Computed values

monoclinic VCaAsO6 in Cm, (001) biaxial strain, ε = -0.5% by DFT (r2SCAN) (remark: doubtful) => mean electron mass 4.52 m_e
rhombohedral ScLaB2O6 in R-3, +1.5% [11-20] uniaxial strain by DFT (PBEsol) (remark: doubtful) => mean electron mass 2.66 m_e
rock-salt CsBr in Fm-3m by DFT (LDA) => mean electron mass 0.37 m_e
cubic AlLaO3 in Pm-3m, -1% [110] uniaxial strain by SCAN => mean electron mass 0.54 m_e
tetragonal ordered Sn0.2Si0.8C in I-4m2 by DFT (PBE) => mean electron mass 0.30 m_e
21R-SiC in R3m, +3% [1-100] uniaxial strain by DFT (PBE) => mean electron mass 0.42 m_e; vs lab value: unstrained SiC (α, wurtzite, P63mc): electron mass 0.6 m_e
orthorhombic Cu2AgBr3 in Cmcm by DFT (PBEsol) => mean electron mass 0.28 m_e
trigonal Zn3SSe2 in P3m1 by PBE+D3(BJ) => mean electron mass 0.13 m_e
rhombohedral SnBaF6 in R-3 by DFT (PBE) => mean electron mass 0.75 m_e
monoclinic ZnMg2O3 in C2/m, -3% equibiaxial strain in (010), other strain components zero by DFT (PBE) => mean electron mass 0.31 m_e
rhombohedral AlY3O6 in R3 by DFT (PBE) => mean electron mass 0.53 m_e
monoclinic ordered Hf0.25Zr0.25Ti0.5O2 in Pm, (001) biaxial strain, ε = +1.6% by PBE+U => mean electron mass 1.01 m_e
Li4AgCl5 in R-3m, +2% uniaxial strain along [11-20] by r2SCAN+D3(BJ) => mean electron mass 0.76 m_e
Hf3S4Se2, freestanding sheet by WC (remark: doubtful) => mean electron mass 0.40 m_e
tetragonal TaScSr2O6 in P4/mmm, [110], [001] shear strain component = +1.8% by DFT (LDA) (remark: doubtful) => mean electron mass 0.40 m_e
forsterite (Mg2SiO4) in Pnma by DFT (PBEsol) => mean electron mass 0.41 m_e